When Si3CGe2 in I-4m2 is calculated with r²SCAN+rVV10, the density of states within about 0.2 eV of the Fermi energy is 0.042 states/eV per atom.
We ran LDA on MgBe2ZnSe4 in P-42m (remark: doubtful: it includes the strain energy of another functional's geometry) and found that its E_f is -0.83 eV/atom.